Computed values

PBEsol run on cesium uranium bromide Cs2UBr6 (Fm-3m), (1 1 1) face, 12.7 Å thin film finished: average nearest-neighbor distance = 2.978 Å, film thickness measured between the outermost atomic centers = 9.502 Å, smallest interatomic separation = 2.741 Å
rVV10 run on Sb12P2Se14Te7 (P1), close pair finished: calculated energy separation between the highest filled and lowest empty states = 0.084 eV
PET-OMat-S (machine-learned potential) run on alpha-TiCl3 (remark: doubtful: it includes the strain energy of another functional's geometry) finished: formation energy from the elements = -1.79 eV per atom [experiment: formation enthalpy = -172.5 kcal/mol, or -1.87 eV/atom (BiI3 type, 298 K)]
PET-OMat-S (machine-learned potential) run on palladium copper germanide Pd8CuGe2 (Immm) finished: shear modulus (VRH average) = 44.19 GPa, Hill-averaged Young's modulus = 120.8 GPa, Poisson's ratio from the Hill-averaged bulk and shear moduli = 0.366, longitudinal sound speed in the polycrystalline material = 4.462 km/s, transverse acoustic velocity vT in polycrystalline form = 2.050 km/s, Debye temperature from elastic constants = 277.5 K
r²SCAN run on AgCu3Al2 (P3m1), (11-20) surface, 6.9 Å film (remark: doubtful) finished: electronic density of states near the Fermi level (within about 0.2 eV) = 0.324 states/eV per atom
r2SCAN+SOC run on Hf-Rh-Al compound Hf3Rh2Al3 (P-62m), indium-on-aluminum substitution, 1/9 substitution (remark: doubtful: it includes the strain energy of another functional's geometry) finished: energy of substitution = 0.16 eV
OFR2 run on NbTe2 (P63/mmc), sheet, 1 layer (remark: doubtful: it includes the strain energy of another functional's geometry) finished: formation energy from the elements = -0.44 eV per atom
PBEsol+DMFT run on Ti-Mn-Ga compound TiMn2Ga3, (100)-cut slab, thickness ≈ 8 Å, indexed as {110} in the underlying tetragonal cell, Al substituted for the outermost Ga finished: maximum PM-phase persistent d-shell moment = 2.782 μ_B, highest instantaneous on-site magnetic moment of the d electrons = 3.126 μ_B
HSE12 run on Lu-Sn compound LuSn2 (Cmcm) finished: electronic density of states near the Fermi level (within about 0.2 eV) = 0.324 states/eV per atom
r²SCAN run on Pt-Pd-Co-Ni compound Pt5PdCo4Ni2 (Imm2) (remark: doubtful: the run may have ended in a false, metastable or unconverged electronic or spin state) finished: electronic density of states near the Fermi level (within about 0.4 eV) = 0.809 states/eV per atom
optB88-vdW run on Ba2MgSO6 (Fm-3m), (110) surface, 11.0 Å film finished: ionization potential (IP) = 4.77 eV
TM run on TaNb2MoC2 (P3m1), Mn substituting for Ta, 1 in 4 (remark: doubtful: it includes the strain energy of another functional's geometry) finished: energy of substitution = 1.54 eV
PBEsol run on CmO2 (Fm-3m) (remark: doubtful) finished: electronic density of states near the Fermi level (within about 0.4 eV) = 0.634 states/eV per atom, spin polarization near the Fermi level = 100 %
TPSS run on Ga7AlP4As4 (P3m1), Si substituting for As (site 4 of 4), 1 in 12 (remark: doubtful: it includes the strain energy of another functional's geometry) finished: energy of substitution = 1.39 eV
r²SCAN run on MgCdZnSe3 (P63mc), (10-10) surface, 3.6 Å film finished: conduction band minimum below the vacuum level = 3.26 eV
HSE06 run on titanium silicide TiSi (Cmcm), (0 1 0) face, 18.6 Å thin film (remark: doubtful: it includes the strain energy of another functional's geometry) finished: surface energy γ = 2.11 J m⁻²
TPSS run on francium potassium chloride Fr2KCl3 (P-3m1) (remark: doubtful: it includes the strain energy of another functional's geometry) finished: formation energy from the elements = -1.95 eV per atom
PBEsol run on (11-20) ordered LaCuGe0.5Sn0.5 surface (P-6m2), 6.6 Å thin film finished: work function φ = 3.73 eV
r²SCAN run on Ir-Sn-Pb compound Ir2SnPb7 (Cm) finished: mean atomic volume = 26.4 Å3/atom
HSE06 run on Sn3PtS7Te (R3m), niobium-on-platinum substitution, 1/4 substitution (remark: doubtful) finished: calculated widest DOS gap near the Fermi level EF = 0.336 eV, calculated energy separation between the highest filled and lowest empty states = 0.336 eV
HSE03 run on Pd-In compound Pd3In (Pm-3m), chromium-on-indium substitution, 1/8 substitution (remark: doubtful) finished: M_tot per cell = 3.133 μ_B
PET-OMAD-S (machine-learned potential) run on (0 1 0) Ga3Al2N2P3 surface (Cm), 5.3 Å thin film finished: surface energy γ = 1.03 J m⁻²
SG4 run on Ti-Mo-Ni compound Ti3MoNi2 (P4/mmm), (1 1 0) face, 6.6 Å thin film finished: electronic density of states near the Fermi level (within about 0.2 eV) = 1.345 states/eV per atom
HSE06 run on (1 1 0) Ti6C3N2 surface (C2/m), 8.7 Å thin film finished: electronic density of states near the Fermi level (within about 0.2 eV) = 0.365 states/eV per atom